We ran DFT (LDA) on Ti₂MoPb (P4/mmm) and found that its net moment is 0.0 μB/atom. We ran r2SCAN+rVV10 on the (001) surface plane of VSCl (Pmmn) and found that its surface energy is 0.1 J/m2. We ran HSE06+D3 on Ta₃TeI₆Br (P3m1) and found that its theoretical least direct gap is 1.11 eV, its theoretical band gap with spin-orbit coupling is 1.02 eV, its density is 7.79 g/cm³ and its energy above competing phases is 25 meV/atom. When the (210) surface plane of Ag₂CuPS₄ (Pmn2₁) is calculated with DFT (r2SCAN), the surface energy is 0.3 J/m2. When Pd₂₀Sb₇ (R3̄) is calculated with r2SCAN+rVV10, the energy of formation is -0.5 eV/atom. We ran DFT (LDA) on rock-salt ThAs and found that its energy of formation is -1.4 eV/atom. We ran DFT (r2SCAN) on the (100) surface plane of CuAl2-type Ta₂Ni (I4/mcm) (non-spin-polarized) and found that its surface energy is 3.0 J/m2. When the (311) surface plane of Ni₂InO₄ (Fd3̄m) is calculated with DFT (r2SCAN), the adsorption energy of H by r2SCAN is -1.61 eV, the adsorption energy of O by r2SCAN is 1.83 eV and the adsorption energy of H less that of O by r2SCAN is -3.43 eV.